DFT results

The (100) surface plane of LuAgTe₂ in P-42₁m (3.4 Å thick film) was studied in HISS, where its ionization potential equals 5.82 eV.

A Sb substitutional on Sn (SbSn) (next to 5 S and 1 Te) in Sn₄S₆SeTe in Cm (1-in-8 replacement) was studied in r2SCAN meta-GGA, where its substitution energy equals 0.95 eV.

The (010) surface plane of In₂AlSb₃ in Cm (11.5 Å thick film) was studied in v2-sregTM, where its electronic density of states near the Fermi level (within about 0.2 eV) equals 0.426 states/eV per atom.

Within DFT-LDA, Cu substituting for Cd (site 1 of 3) in Mg2Cd3ZnS6 in P3m1 (1 in 12) (remark: doubtful: it includes the strain energy of another functional's geometry) is found to have a substitution energy of 1.59 eV.

Within DFT-LDA, a N substitutional on O (NO) (site 1 of 9) in GaAlO₃ in Cm (1-in-27 replacement) is found to have a calculated E_LUMO − E_HOMO of 1.018 eV.

Within HSE06 hybrid DFT, a neutral Al-on-La antisite in La2Au3GaAl4 in P-4m2 (30-atom cell) is found to have an electronic density of states near the Fermi level (within about 0.4 eV) of 0.353 states/eV per atom.

A neutral Ni monovacancy (VNi) (10-fold site) in Ni₃Si₄ in P-1 (35-atom host supercell) was studied in DFT-LDA, where its electronic density of states near the Fermi level (within about 0.4 eV) equals 0.338 states/eV per atom.

Within DFT (PBEsol), the (100) surface plane of NbFeNi₂ in I4/mmm (3.6 Å thick film) is found to have a calculated band-gap energy of 0.00 eV.